Computed values

Task: estimate the r²SCAN+rVV10 result for the reaction HfCl4 → HfCl3* + Cl* at a full inhibitor layer of acetone (bound by acetone → C3H5O* + ½ H2; 4.4 per nm²) on bare Ru(0001) (1.57 nm² cell) (remark: not checked against measurements; from a constrained structure, not a true saddle; the inhibitors move aside, over an unknown barrier; the top may be a constrained point on the way into the layer).
Answer: apparent barrier (transition state vs. separated reactants) -0.64 eV and ΔE_TS = E_TS(with inhibitor) − E_TS(without inhibitor), best site on each surface 2.18 eV

Task: estimate the r²SCAN+rVV10 result for the reaction [C2H4S2]H* + Ru(EtCp)2 → [C2H4S2]Ru(EtCp)* + EtCpH (Ru(EtCp)2 = bis(ethylcyclopentadienyl)ruthenium) at a full inhibitor layer of 1,2-ethanedithiol (bound by ethanedithiol → C2H5S2* + ½ H2; 6.1 per nm²), less one molecule per cell, on bare Cu(111) (1.48 nm² cell) (remark: not checked against measurements; a higher saddle may lie on the way; an unconfirmed saddle; the reference layer relaxed to a lower form).
Answer: apparent barrier (transition state vs. separated reactants) 0.62 eV and energy barrier with respect to the adsorbed state 1.45 eV

Q: What does rev-vdW-DF2//r²SCAN+rVV10 give for the reaction [C4H9S]* + SiH3(NSi2H6) → NSi2H6* + [C4H9S]SiH3 at a full inhibitor layer of butanethiol (bound by BuSH → C4H9S* + ½ H2; 5.6 per nm²) on clean TiN (100) facet (in-plane cell area 1.78 nm²) (remark: not checked against measurements; from a constrained structure, not a true saddle; the reference layer relaxed to a lower form)?
A: The apparent barrier (transition state vs. separated reactants) is 4.40 eV and the energy barrier with respect to the adsorbed state is 4.71 eV.

Task: estimate the optB88-vdW//r²SCAN+rVV10 result for the reaction O-H* + Hf(NO3)4 → O-Hf(NO3)3* + HNO3 at a full inhibitor layer of (dimethylamino)trimethylsilane (bound by SiMe3(NMe2) + H* → SiC3H9* + C2H7N; 2.5 per nm²) on OH-terminated amorphous HfO2 (6.7 OH nm⁻²) (in-plane cell area 1.19 nm²) (remark: not checked against measurements; from a constrained structure, not a true saddle; one patch of a glass that a learned potential made).
Answer: apparent barrier (transition state vs. separated reactants) 0.17 eV, energy barrier with respect to the adsorbed state 1.03 eV and ΔE_TS = E_TS(with inhibitor) − E_TS(without inhibitor), best site on each surface 1.70 eV

Q: What does r²SCAN+rVV10 give for the reaction Hf(NMe2)4 → Hf(NMe2)3* + NMe2* (Hf(NMe2)4 = tetrakis(dimethylamido)hafnium) at a full inhibitor layer of (tert-butyl)(dimethylamino)dimethylsilane (bound by SiMe2(tBu)(NMe2) → SiC8H20N* + ½ H2; 2.0 per nm²) on bare W(110) (1.48 nm² cell) (remark: not checked against measurements; a higher saddle may lie on the way; the inhibitors move aside, over an unknown barrier)?
A: The apparent barrier (transition state vs. separated reactants) is 2.44 eV, the energy barrier with respect to the adsorbed state is 3.19 eV and the ΔE_TS = E_TS(with inhibitor) − E_TS(without inhibitor), best site on each surface is 6.03 eV.

Q: What does r²SCAN+rVV10 give for the reaction AlHMe2 → AlC2H6* + H* (AlHMe2 = hydridodimethylaluminium) at a full inhibitor layer of (dimethylamino)trimethylsilane (bound by SiMe3(NMe2) + H* → SiC3H9* + C2H7N; 2.8 per nm²) on OH-terminated amorphous SiO2 (4.1 OH nm⁻²) (in-plane cell area 1.45 nm²) (remark: not checked against measurements; one patch of a glass that a learned potential made; the slab has a lower form)?
A: The apparent barrier (transition state vs. separated reactants) is -0.12 eV, the energy barrier with respect to the adsorbed state is 0.68 eV, the ΔE_TS = E_TS(with inhibitor) − E_TS(without inhibitor), best site on each surface is 0.06 eV and the ΔE_rxn (separated reactants → adsorbed products) is -2.25 eV.

Q: What does rev-vdW-DF2//r²SCAN+rVV10 give for the reaction O-[C6H12BO2]* + MoO2Cl2 → O-MoOCl2(O[C6H12BO2])* at a full inhibitor layer of pinacolborane (bound by HBpin + H* → BC6H12O2* + H2; 2.7 per nm²), less one molecule per cell, on OH-terminated amorphous Al2O3 (7.2 OH nm⁻²) (in-plane cell area 1.11 nm²) (remark: not checked against measurements; one patch of a glass that a learned potential made; the slab has a lower form)?
A: The apparent barrier (transition state vs. separated reactants) is 0.79 eV, the energy barrier with respect to the adsorbed state is 1.95 eV and the ΔE_rxn (separated reactants → adsorbed products) is -0.12 eV.